Simulation summary

| crystal | symmetry | case | functional | remark | surface energy per unit area [J m⁻²] |
|---|---|---|---|---|---|
| NbMoAs₄ | C2/m | (100) surface plane, film thickness 12.6 Å | PBEsol | doubtful: it includes the strain energy of another functional's geometry | 0.50 |
| Zr₄PtZn | C2/m | (100) surface plane, film thickness 21.4 Å | PBE | doubtful: it includes the strain energy of another functional's geometry | 2.24 |
| TaMoN₂ | P-3m1 | (10-10) surface plane, film thickness 9.9 Å | PBE | doubtful: it includes the strain energy of another functional's geometry | 2.03 |
| BiSbTe₃ | Immm | (100) surface plane, film thickness 9.1 Å | PBE | - | 0.13 |
| InSb-I | - | (110) surface plane, film thickness 13.8 Å | PBEsol | - | 0.44 |
| epsilon-Ag₃Sn | - | (100) surface plane, film thickness 9.8 Å | PET-MAD-S 1.6 (machine-learned potential) | - | 0.72 |
| C40 WSi₂ | - | (11-20) surface plane, film thickness 3.1 Å | LDA | doubtful: it includes the strain energy of another functional's geometry | 2.41 |
| TiRuO₄ | Cmmm | (010) surface plane, film thickness 6.7 Å | PET-OMat-S (machine-learned potential) | - | 0.45 |
| Ta3CN2 | Amm2 | (010) surface, 18.3 Å film | PET-MAD-S 1.6 (machine-learned potential) | - | 3.06 |
| InAlO₃ | P6₃/mmc | (10-10) surface plane, film thickness 8.5 Å | PBEsol | - | 1.06 |
| VTiSi₂ | Cmmm | (010) surface plane, film thickness 4.2 Å | LDA | doubtful: it includes the strain energy of another functional's geometry | 1.54 |
| beta-InGaO₃ | - | (100) surface plane, film thickness 12.7 Å | PET-MAD-S 1.6 (machine-learned potential) | - | 0.57 |
| Sc2AlN3 | Immm | (001) surface, 4.6 Å film | LDA | doubtful: it includes the strain energy of another functional's geometry | 3.41 |
| B₃N₂P | P3m1 | (11-20) surface plane, film thickness 6.9 Å | PET-OMat-S (machine-learned potential) | - | 0.57 |
| Li₃AgPCl | R3m | (11-20) surface plane, film thickness 10.6 Å | WC | doubtful: it includes the strain energy of another functional's geometry | 0.35 |
| PdNiGaAs | Pmn2₁ | (010) surface plane, film thickness 5.6 Å | r2SCAN+rVV10 | - | 1.50 |
| MnAu₂ | I4/mmm | (001) surface plane, film thickness 13.0 Å | LDA | - | 2.15 |
| ilmenite MgSnO₃ | - | (0001) surface plane, film thickness 9.4 Å | LDA | - | 1.23 |
| IrGe | Pnma | (010) surface plane, film thickness 7.1 Å | LDA | doubtful: it includes the strain energy of another functional's geometry | 1.93 |
| Pt₂Ga₃ | P-3m1 | (0001) surface plane, film thickness 5.3 Å | PBEsol | - | 1.13 |
| Rb₂LiRhCl₆ | P-3m1 | (10-10) surface plane, film thickness 17.9 Å | PBEsol | - | 0.11 |
| CuInSe₂ | Pmn2₁ | (100) surface plane, film thickness 4.1 Å | PBE | - | 0.21 |
| rock-salt CsF | Fm-3m | (110) surface, 17.1 Å film | RPBE | doubtful: it includes the strain energy of another functional's geometry | 0.15 |
| Ta2NbN3 | Ima2 | (010) surface, 4.5 Å film | MACE-MPA-0 (machine-learned potential) | - | 2.33 |